DFT results

Within HSE06 hybrid DFT, the (S_O–W_Hf) defect complex in baddeleyite-type HfO2 (charge state 0, S = 1, O site with 3 Hf neighbors at 2.08 Å on average, approximate C1 symmetry) is found to have a sum of Hf atomic spin populations of 0.08 electrons, a sum of O atomic spin populations of 0.39 electrons, a sum of S atomic spin populations of 0.06 electrons and a sum of W atomic spin populations of 1.48 electrons. The Ti_Hf defect in hafnon (HfSiO4) (charge: -1 e, spin state: S = 1/2, approximate point group: -42m (D2d)) was studied in PBEsol on HSE06 geometries, where its sum of Hf atomic spin populations equals 0.01 electrons, its sum of O atomic spin populations equals 0.08 electrons, its sum of Si atomic spin populations equals 0.01 electrons and its sum of Ti atomic spin populations equals 0.89 electrons.